crystal  system  method  remark  result
In atom dissolved interstitially in amorphous Ta4N5  inserted into the largest voids, then relaxed, average over sites  PBEsol on r2SCAN geometries  the same calculation in r2SCAN missed its lab check; a learned potential made the glass; other atoms move most in some hops; single hops understate the barrier to diffusion  minimum single-hop barrier 1.54 eV
Sb atom dissolved interstitially in amorphous Ir45Ta55  inserted into the largest voids, then relaxed, average over sites  RPBE on r2SCAN geometries  the same calculation in r2SCAN missed its lab check; a learned potential made the glass; single hops understate the barrier to diffusion  minimum single-hop barrier 1.52 eV
Y atom dissolved interstitially in amorphous Ta40W35Si25  inserted into the largest voids, then relaxed, average over sites  RPBE on r2SCAN geometries  the same calculation in r2SCAN missed its lab check; a learned potential made the glass; some hops end in hardly any well; single hops understate the barrier to diffusion  minimum single-hop barrier 2.35 eV; saddle-point energy of the lowest-barrier hop relative to bulk Y 4.85 eV
an extra W atom in amorphous Ni55W45  relaxed from the largest voids, mean over sites  PBEsol on r2SCAN geometries  the same calculation in r2SCAN missed its lab check; a learned potential made the glass; single hops understate the barrier to diffusion  minimum single-hop barrier 2.04 eV
V atom dissolved interstitially in amorphous Ru80P20  inserted into the largest voids, then relaxed, average over sites  RPBE on r2SCAN geometries  the same calculation in r2SCAN missed its lab check; a learned potential made the glass; single hops understate the barrier to diffusion  minimum single-hop barrier 1.01 eV
K atom dissolved interstitially in amorphous ZrB2  inserted into the largest voids, then relaxed, average over sites  RPBE on r2SCAN geometries  the same calculation in r2SCAN missed its lab check; a learned potential made the glass; single hops understate the barrier to diffusion  minimum single-hop barrier 2.83 eV; saddle-point energy of the lowest-barrier hop relative to bulk K 7.26 eV
an extra Hf atom in amorphous W2C  relaxed from the largest voids, mean over sites  PBEsol on r2SCAN geometries  the same calculation in r2SCAN missed its lab check; a learned potential made the glass; the glass settled further at some sites; other atoms move most in some hops; single hops understate the barrier to diffusion  minimum single-hop barrier 3.52 eV
Sn atom dissolved interstitially in amorphous Ni60Nb40  inserted into the largest voids, then relaxed, average over sites  RPBE on r2SCAN geometries  the same calculation in r2SCAN missed its lab check; a learned potential made the glass; other atoms move most in some hops; single hops understate the barrier to diffusion  minimum single-hop barrier 1.36 eV